Simulation summary

unpassivated a-Al<sub>2</sub>O<sub>3</sub>, recoil ejection of Al from the surface, kick along the outward normal to the Al atom, which has 4 Al-O bonds to the surface and lies 1.23 Å below the highest atom, 1.11 nm² cell at 0 K, one trajectory after a recoil of 19.55 eV; r2SCAN molecular dynamics (remark: a learned potential made the glass); force on aluminum directed back towards the surface at 4.62 fs 4.59 eV/Å; force on aluminum directed back towards the surface at 9.54 fs 6.32 eV/Å; force on aluminum directed back towards the surface at 14.04 fs 5.47 eV/Å; force on aluminum directed back towards the surface at 20.08 fs 6.11 eV/Å; force on aluminum directed back towards the surface at 27.04 fs 2.49 eV/Å; force on aluminum directed back towards the surface at 33.41 fs 2.29 eV/Å